DFT results

ruthenium metal (Ru) (Fm-3m, no. 225), tensile axis ∥ [110], all other σij = 0 by r²SCAN (remark: past the first instability in r2SCAN) -> smallest ruthenium–ruthenium separation at maximum stress between atoms that were neighbours at zero strain 2.66 Å, length of the longest original Ru–Ru bond at the stress maximum 3.08 Å